DFT results

compound	space group	functional	remark	E − E$_{ZB}$ [meV atom⁻¹]
gallium(III) antimonide (GaSb)	R-3m, #166	WC	doubtful: it includes the strain energy of another functional's geometry	73.65
ordered Si$_{0.5}$Ge$_{0.5}$	P-3m1, #164	DFT-HSE06	doubtful: it includes the strain energy of another functional's geometry	13.92
beryllium selenide (BeSe)	P-3m1, #164	r²SCAN+D3(BJ)	-	113.2
NiAs-type beryllium telluride	P6$_{3}$/mmc, #194	LDA (VWN)	doubtful: it includes the strain energy of another functional's geometry	451.6
rock-salt MgSe	Fm-3m	RPA@r²SCAN	-	-4.77
wurtzite zinc monoselenide	P6$_{3}$mc, #186	DFT (LDA)	-	5.00
rock-salt cadmium monoxide	-	DFT (LDA)	doubtful: it includes the strain energy of another functional's geometry	-84.42
SC16 gallium monoarsenide	-	DFT-HSE06	doubtful: it includes the strain energy of another functional's geometry	165.7
wurtzite boron monophosphide	P6$_{3}$mc, #186	DFT-HSE06	doubtful: it includes the strain energy of another functional's geometry	12.47
wurtzite mercury(II) sulfide	P6$_{3}$mc, #186	Stillinger-Weber (force field)	doubtful: it includes the strain energy of another functional's geometry	0.26
aluminum monophosphide (AlP)	P4$_{2}$/mnm, #136	r²SCAN-L	-	72.05
rock-salt zinc telluride	Fm-3m, #225	PET-OMAD-S (machine-learned potential)	-	234.6